{"compound": "Li3PuAs2", "space_group": "P-3m1", "method": "DFT (r2SCAN)", "first-neighbor distance r(Li–As) [Å]": 2.57, "nearest-neighbour Li–Li distance [Å]": 2.66, "first-neighbor distance r(Pu–As) [Å]": 3.02}
{"compound": "orthorhombic C6H8Cl8N4Pt", "space_group": "Pnnm, no. 58", "method": "r2SCAN+rVV10", "first-neighbor distance r(N–H) [Å]": 1.02, "first-neighbor distance r(C–H) [Å]": 1.07, "first-neighbor distance r(C–N) [Å]": 1.33, "first-neighbor distance r(C–Cl) [Å]": 1.67, "first-neighbor distance r(H–Cl) [Å]": 2.18, "first-neighbor distance r(Pt–Cl) [Å]": 2.33}
{"compound": "ZrRuRhIn", "space_group": "F-43m", "method": "DFT (r2SCAN)", "first-neighbor distance r(Ru–In) [Å]": 2.79, "first-neighbor distance r(Zr–Rh) [Å]": 2.79, "first-neighbor distance r(Zr–Ru) [Å]": 2.79}
{"compound": "monoclinic BaSr12Ca5", "space_group": "C2/m, no. 12", "method": "DFT (r2SCAN)", "first-neighbor distance r(Sr–Ca) [Å]": 4.12, "nearest-neighbour Sr–Sr distance [Å]": 4.18, "first-neighbor distance r(Ba–Ca) [Å]": 4.22}
{"compound": "Rb2Y4Cu4S9", "space_group": "C2/m", "method": "DFT (r2SCAN)", "first-neighbor distance r(Cu–S) [Å]": 2.33, "first-neighbor distance r(Y–S) [Å]": 2.68, "first-neighbor distance r(Rb–S) [Å]": 3.22}
{"compound": "cubic FePd6Bi", "space_group": "Fm-3m, no. 225", "method": "DFT (r2SCAN)", "first-neighbor distance r(Fe–Pd) [Å]": 2.82, "first-neighbor distance r(Pd–Bi) [Å]": 2.82}
{"compound": "triclinic NiNb3(PO4)6", "space_group": "P1, no. 1", "method": "r2SCAN+U", "first-neighbor distance r(P–O) [Å]": 1.47, "first-neighbor distance r(Ni–O) [Å]": 1.90, "first-neighbor distance r(Nb–O) [Å]": 1.93}
{"compound": "Ta3MoS8", "space_group": "Cm", "method": "r2SCAN+rVV10", "first-neighbor distance r(Mo–S) [Å]": 2.43, "first-neighbor distance r(Ta–S) [Å]": 2.45}
{"compound": "NiSnTeO6", "space_group": "P-31c", "method": "r2SCAN+U", "first-neighbor distance r(Te–O) [Å]": 1.93, "first-neighbor distance r(Sn–O) [Å]": 2.06, "first-neighbor distance r(Ni–O) [Å]": 2.15}
{"compound": "monoclinic USnS4", "space_group": "C2/m, no. 12", "method": "r2SCAN+rVV10", "first-neighbor distance r(U–S) [Å]": 2.47, "first-neighbor distance r(Sn–S) [Å]": 2.80}
{"compound": "Ag3In3SnS8", "space_group": "R-3m", "method": "DFT (r2SCAN)", "first-neighbor distance r(Sn–S) [Å]": 2.58, "first-neighbor distance r(In–S) [Å]": 2.62, "first-neighbor distance r(Ag–S) [Å]": 2.75}
{"compound": "cubic Fr2AgCmF6", "space_group": "Fm-3m, no. 225", "method": "DFT (r2SCAN)", "shortest Cm–F bond length [Å]": 2.27, "first-neighbor distance r(Ag–F) [Å]": 2.45, "first-neighbor distance r(Fr–F) [Å]": 3.34}
{"compound": "S", "space_group": "C2221", "method": "r2SCAN+rVV10", "nearest-neighbour S–S distance [Å]": 1.98}
{"compound": "tetragonal La2YPd2", "space_group": "P4/mbm, no. 127", "method": "DFT (r2SCAN)", "nearest-neighbour Pd–Pd distance [Å]": 2.95, "first-neighbor distance r(La–Pd) [Å]": 3.07, "first-neighbor distance r(Y–Pd) [Å]": 3.15}
{"compound": "tetragonal Zn12In", "space_group": "I4/mmm, no. 139", "method": "DFT (r2SCAN)", "nearest-neighbour Zn–Zn distance [Å]": 2.56, "first-neighbor distance r(Zn–In) [Å]": 3.02}
{"compound": "CaLaPdGe2", "space_group": "C2/m", "method": "DFT (r2SCAN)", "nearest-neighbour Ge–Ge distance [Å]": 2.57, "first-neighbor distance r(Pd–Ge) [Å]": 2.58, "first-neighbor distance r(Ca–Ge) [Å]": 3.07, "first-neighbor distance r(La–Ge) [Å]": 3.11}
{"compound": "Ni3Co3Te2O16", "space_group": "Cm", "method": "r2SCAN+U", "first-neighbor distance r(Ni–O) [Å]": 1.84, "first-neighbor distance r(Co–O) [Å]": 1.85, "first-neighbor distance r(Te–O) [Å]": 1.89}
{"compound": "monoclinic Pb2InNpCl8", "space_group": "P2/m, no. 10", "method": "r2SCAN+rVV10", "first-neighbor distance r(Np–Cl) [Å]": 2.74, "first-neighbor distance r(Pb–Cl) [Å]": 2.81, "first-neighbor distance r(In–Cl) [Å]": 3.05}
{"compound": "BiPoBr", "space_group": "P3m1", "method": "r2SCAN+rVV10", "first-neighbor distance r(Bi–Po) [Å]": 3.09, "first-neighbor distance r(Bi–Br) [Å]": 3.15}
{"compound": "orthorhombic W2CrAl", "space_group": "Immm, no. 71", "method": "DFT (r2SCAN)", "first-neighbor distance r(W–Cr) [Å]": 2.61, "first-neighbor distance r(Cr–Al) [Å]": 2.67}
{"compound": "tetragonal Y2Ni3GaGe4", "space_group": "P-4m2, no. 115", "method": "DFT (r2SCAN)", "first-neighbor distance r(Ni–Ge) [Å]": 2.31, "first-neighbor distance r(Ga–Ge) [Å]": 2.50, "first-neighbor distance r(Y–Ge) [Å]": 3.06}
{"compound": "Sn5As4S", "space_group": "I4/mmm", "method": "DFT (r2SCAN)", "first-neighbor distance r(Sn–As) [Å]": 2.86, "first-neighbor distance r(Sn–S) [Å]": 2.87}
{"compound": "tetragonal Sr2MnNbO6", "space_group": "I4/m, no. 87", "method": "r2SCAN+U", "first-neighbor distance r(Mn–O) [Å]": 1.89, "first-neighbor distance r(Nb–O) [Å]": 1.97, "first-neighbor distance r(Sr–O) [Å]": 2.61}
{"compound": "orthorhombic Sr2Pt2Cd", "space_group": "Immm, no. 71", "method": "DFT (r2SCAN)", "nearest-neighbour Pt–Pt distance [Å]": 2.71, "first-neighbor distance r(Pt–Cd) [Å]": 2.80, "first-neighbor distance r(Sr–Pt) [Å]": 3.19}
{"compound": "orthorhombic Ce4SiBr6", "space_group": "Pbam, no. 55", "method": "r2SCAN+U", "first-neighbor distance r(Ce–Si) [Å]": 2.88, "first-neighbor distance r(Ce–Br) [Å]": 3.03}
{"compound": "monoclinic Tl2CeAcS4", "space_group": "P2/m, no. 10", "method": "r2SCAN+rVV10", "first-neighbor distance r(Ce–S) [Å]": 2.87, "first-neighbor distance r(Ac–S) [Å]": 2.97, "first-neighbor distance r(Tl–S) [Å]": 3.23}
{"compound": "orthorhombic C5H4N2O2", "space_group": "Pnma, no. 62", "method": "r2SCAN+rVV10", "first-neighbor distance r(H–O) [Å]": 1.04, "first-neighbor distance r(C–H) [Å]": 1.08, "first-neighbor distance r(C–O) [Å]": 1.22, "first-neighbor distance r(C–N) [Å]": 1.33}
{"compound": "tetragonal HfCrRh14", "space_group": "P4/mmm, no. 123", "method": "DFT (r2SCAN)", "nearest-neighbour Rh–Rh distance [Å]": 2.67, "first-neighbor distance r(Cr–Rh) [Å]": 2.70, "first-neighbor distance r(Hf–Rh) [Å]": 2.70}
{"compound": "monoclinic La6RhAu2", "space_group": "P2_1/c, no. 14", "method": "DFT (r2SCAN)", "first-neighbor distance r(La–Rh) [Å]": 2.79, "first-neighbor distance r(La–Au) [Å]": 3.08}
{"compound": "CuUO4", "space_group": "P21/c", "method": "r2SCAN+U", "first-neighbor distance r(U–O) [Å]": 1.90, "first-neighbor distance r(Cu–O) [Å]": 1.94}
{"compound": "tetragonal PuScSn6", "space_group": "P4/mmm, no. 123", "method": "DFT (r2SCAN)", "first-neighbor distance r(Sc–Sn) [Å]": 3.21, "nearest-neighbour Sn–Sn distance [Å]": 3.21, "first-neighbor distance r(Pu–Sn) [Å]": 3.31}
{"compound": "BaMg3GeN4", "space_group": "Cm", "method": "DFT (r2SCAN)", "first-neighbor distance r(Ge–N) [Å]": 1.83, "first-neighbor distance r(Mg–N) [Å]": 2.04, "first-neighbor distance r(Ba–N) [Å]": 2.80}